First-principles data

According to r²SCAN, TiAlTa2C4 [P2/m] has a formation energy of -0.60 eV per atom.
At the LDA level, ordered Sc<sub>1.5</sub>Ga<sub>0.5</sub>YN<sub>3</sub> [P3m1] (remark: doubtful: it includes the strain energy of another functional's geometry) shows a formation energy of -1.71 eV per atom.
According to HSE06, Ni<sub>5</sub>In [P-62m] (remark: doubtful) has a formation energy of -0.04 eV per atom.
According to MACE-MPA-0 (machine-learned potential), GaTaO<sub>4</sub> [F-43m] has a formation energy of -2.53 eV per atom.
At the AM05 level, AgLiHgSiTe<sub>4</sub> [I-4] (remark: doubtful: it includes the strain energy of another functional's geometry) shows a formation energy of -0.24 eV per atom.
According to PET-OMat-S (machine-learned potential), A15 Ti<sub>3</sub>Sb has a formation energy of -0.38 eV per atom.
According to GGA-PBEsol, Y<sub>3</sub>CoAl<sub>3</sub>Si<sub>2</sub> [P-62m] has a formation energy of -0.76 eV per atom.
At the PET-OMAD-S (machine-learned potential) level, ordered CaAl<sub>2</sub>Se<sub>1.5</sub>S<sub>2.5</sub> [P1] shows a formation energy of -1.33 eV per atom.
At the MS-B86bl level, Ag<sub>2</sub>TlGaO<sub>4</sub> [P-3m1] shows a formation energy of -0.64 eV per atom.
According to r²SCAN, ordered AgIn<sub>0.5</sub>Ga<sub>0.5</sub>O<sub>2</sub> [Pnnm] has a formation energy of -1.31 eV per atom.
According to GGA-PBEsol, ordered Ba<sub>1.5</sub>Sr<sub>0.5</sub>HfSe<sub>0.5</sub>S<sub>3.5</sub> [P1] has a formation energy of -1.84 eV per atom.
According to MACE-MPA-0 (machine-learned potential), CsPS<sub>2</sub> [R-3m] has a formation energy of -0.25 eV per atom.
At the PET-MAD-S 1.6 (machine-learned potential) level, NaYOsH6 [F-43m] shows a formation energy of -0.56 eV per atom.
According to optB86b-vdW, Y2NiCuC [P4/mmm] has a formation energy of -0.36 eV per atom.
At the MACE-MPA-0+D3(BJ) (machine-learned potential) level, Pb6SiO8 [F-43m] shows a formation energy of -1.64 eV per atom.
At the LDA level, InGa<sub>6</sub>As<sub>7</sub> [I-4m2] (remark: doubtful: it includes the strain energy of another functional's geometry) shows a formation energy of -0.29 eV per atom.
At the r²SCAN level, Zn7S2Se3Te2 [R3m] shows a formation energy of -0.76 eV per atom.
According to PBEsol+D3(BJ), Ca4TeSIBr [P2/m] (remark: doubtful: it includes the strain energy of another functional's geometry) has a formation energy of -1.73 eV per atom.
At the r²SCAN+D3(BJ)-ATM level, La<sub>2</sub>YCu<sub>3</sub>O<sub>6</sub> [C2/m] (remark: doubtful: it includes the strain energy of another functional's geometry) shows a formation energy of -2.53 eV per atom.
At the MACE-MPA-0 (machine-learned potential) level, In<sub>3</sub>AlPNSb<sub>2</sub> [Pm] shows a formation energy of -0.10 eV per atom.
At the PET-MAD-S 1.6 (machine-learned potential) level, ZrHgSe<sub>2</sub> [R3m] shows a formation energy of -1.15 eV per atom.
At the WC level, Sr<sub>2</sub>LaNbO<sub>6</sub> [R-3] shows a formation energy of -3.20 eV per atom.
According to r²SCAN, Bi<sub>4</sub>AsPSe<sub>3</sub>S [Cm] has a formation energy of -0.26 eV per atom.
At the rVV10 level, TaO2H [R3m] shows a formation energy of -1.76 eV per atom.